formula & space group & system & theory & remark & result & measured \\
\hline
Ni3S2 & - & (10-11) film, about 8 Å thick, with V for the outermost Ni & DFT-PBEsol & - & work function 3.45 eV & - \\
Fe$_2$SrAs$_2$ & I4/mmm, No. 139 & (101) slab, film thickness 7.5 Å & DFT-PBE & doubtful & average DOS within approximately ±0.2 eV of the Fermi level 0.867 states/eV per atom & - \\
ordered Zr$_{0.5}$Ti$_{0.5}$O$_2$ & P2/c, No. 13 & (001) slab, film thickness 12.7 Å & DFT-PBEsol & - & IP 6.14 eV & - \\
ZrN & P6$_3$/mmc, No. 194 & - & DFT-PBE & doubtful & Fermi velocity averaged over the Fermi surface 4.795 10⁵ m/s & - \\
NiCoFe$_2$ & Cm, No. 8 & - & r2SCAN+rVV10 & - & average DOS within approximately ±0.2 eV of the Fermi level 0.682 states/eV per atom; Fermi velocity averaged over the Fermi surface 3.556 10⁵ m/s; DOS spin polarization near E$_F$ -60.57 %; maximum local spin moment 2.934 μ_B & - \\
PtNiMn$_2$Cl$_8$ & - & two-dimensional structure & DFT-HSE06 & not the ground state & maximum local spin moment 4.397 μ_B & - \\
ordered Hf$_{0.5}$Zr$_{0.5}$Al$_3$ & Cmcm, No. 63 & - & DFT-r2SCAN & - & average DOS within approximately ±0.4 eV of the Fermi level 0.272 states/eV per atom; formation energy referenced to the Fmmm phases of ZrAl$_3$ and HfAl$_3$ 0.320 meV atom⁻¹ & - \\
ScIn2AlN4 & - & (010) film, about 8 Å thick (on the ordered crystal's own axes), with P for the outermost N & HSEsol & - & IP 6.23 eV & - \\
Ti$_2$Hf$_4$C$_3$N$_3$ & C2/m, No. 12 & B at the C position (next to 2 Hf and 4 Ti), 16.7% B-doped & DFT-PBEsol & - & a-axis lattice constant 10.51 angstrom; cell length b 3.170 angstrom; lattice parameter c 8.968 angstrom; mean dopant–neighbour distance over the 6 closest atoms 2.231 angstrom; volume change per atom 0.852 % & - \\
C & R-3m, No. 166 & two-dimensional structure, N = 4 layers & DFT (LDA) & - & work function 4.65 eV & C (graphene): work function = 4.5 eV (monolayer, neutral graphene) \\
NiSe & P4/nmm, No. 129 & two-dimensional structure, N = 4 layers & DFT (LDA) & - & average DOS within approximately ±0.2 eV of the Fermi level 1.193 states/eV per atom & - \\
CuNi & C2/m, No. 12 & (100) slab, film thickness 4.0 Å & vdW-DF-C09 & - & average DOS within approximately ±0.2 eV of the Fermi level 1.148 states/eV per atom; DOS spin polarization near E$_F$ -54.50 %; maximum local spin moment 0.363 μ_B & - \\
TiSiO$_4$ & P2, No. 3 & - & r2SCAN+rVV10 & - & mean atomic volume 14.6 Å³/atom & - \\
Ge & - & neutral vacancy, relative to the pure elements, supercell of 32 atoms & SCAN & doubtful: it includes the strain energy of another functional's geometry & E$_{form}$ 3.26 eV & Ge (Fd-3m): vacancy formation energy = 192.9 kJ/mol, or 1.999 eV \\
Sn2PtS3Se3 & Cm & - & r2SCAN+rVV10 & - & heat of formation -0.51 eV/atom & - \\
TiSi$_3$C$_4$ & P-43m, No. 215 & - & DFT-PBEsol & - & longitudinal sound speed in the polycrystalline material 10.13 km/s; polycrystalline transverse sound velocity 5.660 km/s; θ$_D$^el 843.9 K & - \\
Co$_3$Rh & P-6m2, No. 187 & Pd at the Rh position, 25% Pd-doped & DFT-PBEsol & - & average DOS within approximately ±0.4 eV of the Fermi level 1.073 states/eV per atom; DOS spin polarization near E$_F$ -34.04 %; total magnetization of the cell 21.81 μ_B; maximum local spin moment 1.732 μ_B & - \\
H$_2$P$_2$ZrO$_6$ & P-3m1, No. 164 & - & HSE06@PBE & - & computed lowest direct bandgap 6.338 eV & - \\
Al5P3As2 & Cm & neutral As vacancy (site 2 of 2), 30-atom cell & WC & - & computed width of the largest electronic gap close to E$_F$ 0.658 eV; computed highest occupied to lowest unoccupied eigenvalue gap 0.000 eV & - \\
4Hc-TaSe$_2$ & - & two-dimensional structure, N = 4 layers & PBE+D3(BJ) & - & cleavage energy 0.57 J/m2 & - \\
CdZnSeTe & P3m1 & (11-20) surface, 6.5 Å film & PBE+D3(BJ) & doubtful: it includes the strain energy of another functional's geometry & surface formation energy 0.32 J/m2 & - \\
Al$_3$Cu & R-3m, No. 166 & (010) slab, film thickness 8.4 Å & EAM (force field) & - & surface formation energy 1.17 J/m2 & - \\
SnAuNi$_2$ & Fm-3m, No. 225 & (110) slab, film thickness 4.3 Å & DFT-PBEsol & - & work function 4.76 eV & - \\
stishovite (SiO2) & P42/mnm & (100) surface, 6.3 Å film & LAK & - & electron affinity χ 3.69 eV & SiO2 (phase not stated): electron affinity = 0.9 eV \\